Calculated properties

| Formula | Symmetry | Case | Method | Remark | Result |
|---|---|---|---|---|---|
| reaction Ta(HN(CH3)2)(N(CH3)2)N* → Ta(N(CH3)2)N* + HN(CH3)2* on N-terminated ε-TaN(10-11) | - | - | optB88-vdW//rev-vdW-DF2 | the same calculation in rev-vdW-DF2 missed its lab check | activation barrier from the adsorbed reactant 1.30 eV |
| Ni2Si | Pnma | O migration by the interstitial mechanism, in the slowest direction, along [001] | r²SCAN+rVV10 + harmonic transition-state theory on rescaled r²SCAN geometries and vibrations | not checked against measurements | log10 of the diffusivity in m²/s (100 °C) -25.2; log10 of the diffusivity in m²/s (400 °C) -17.0; log10 of the diffusivity in m²/s (800 °C) -13.2; activation energy of diffusion (Arrhenius slope at 400 °C) 1.37 eV; log10 of the diffusion prefactor D0 in m²/s (400 °C) -6.7 |
| removal of one iodine atom from an isolated SiBrI molecule to leave SiBr | - | - | B2GP-PLYP-D3(BJ)//ωB97X-D3(BJ) | not checked against measurements | bond dissociation energy at 0 K 2.89 eV |
| α-Ga<sub>2</sub>O<sub>3</sub> | R-3c | F substituting for O | r²SCAN with HSE06 band edges | a further charge may be stable; this method missed its lab check | highest stable charge 1 e; lowest stable charge 0.00 e |